{"formula": "KNa2Ag3P2", "sg": "R-3m", "case": "neutral Na-on-K antisite, 32-atom cell, from the pure elements", "xc": "DFT (r2SCAN)", "defect formation energy [eV]": 0.5}
{"formula": "HfTa5C5", "sg": "C2/m", "case": "neutral B interstitial, 33-atom cell, from the pure elements", "xc": "BEEF-vdW", "remark": "doubtful: it includes the strain energy of another functional's geometry", "defect formation energy [eV]": -1.1}
{"formula": "Ga3Al3N5P", "sg": "Pm, monoclinic", "case": "v_{N}^0 (site 5 of 5), vs. pure elements, 24 atoms/cell", "xc": "PET-OMat-S (machine-learned potential)", "defect formation energy [eV]": 3.6}
{"formula": "silver tin selenide (Ag2SnSe3)", "sg": "Cm, monoclinic", "case": "v_{Se}^0 (next to 2 Ag and 2 Sn), vs. pure elements, 36 atoms/cell", "xc": "DFT (r2SCAN)", "defect formation energy [eV]": 1.8}
{"formula": "intermetallic Ti2WAl", "sg": "P4/mmm, tetragonal", "case": "W_{Ti}^0, vs. pure elements, 32 atoms/cell", "xc": "DFT (PBEsol)", "defect formation energy [eV]": 0.5}
{"formula": "Mg4GaSn3", "sg": "P4/mmm", "case": "neutral Ga-on-Sn antisite (site 1 of 2), 32-atom cell, from the pure elements", "xc": "DFT (PBEsol)", "defect formation energy [eV]": 0.1}
{"formula": "manganese chromium aluminum selenide (Mn2Cr3AlSe8)", "sg": "R-3m, rhombohedral", "case": "Mn_{Cr}^0, vs. pure elements, 28 atoms/cell", "xc": "SevenNet-0 (machine-learned potential)", "defect formation energy [eV]": 0.5}
{"formula": "ScIrCoB2", "sg": "I-4m2", "case": "neutral Ir-on-Co antisite, 25-atom cell, from the pure elements", "xc": "DFT (LDA)", "remark": "doubtful: it includes the strain energy of another functional's geometry", "defect formation energy [eV]": 0.0}